- Y2CI (P63/mmc): DFT-PBEsol intrinsic (phonon-limited) resistivity along the easy transport direction at 300 K 33.73 μΩ·cm, resistivity anisotropy ρ_max/ρ_min 3.17, ρph(77 K) from Ziman's resistivity formula 5.25 μΩ·cm, temperature coefficient of resistivity (TCR) due to electron-phonon scattering at 300 K 0.40 % per K, electron momentum relaxation time at 300 K (Drude model) 12.5 fs, plasma frequency (PBEsol) 3.00 eV
- monoclinic SnRh (P21/c): DFT-r2SCAN density ρ 10.71 g cm⁻³, decomposition energy (negative if stable) 57 meV atom⁻¹, E_coh 4.78 eV per atom, density of states at the Fermi level 0.26 per eV per atom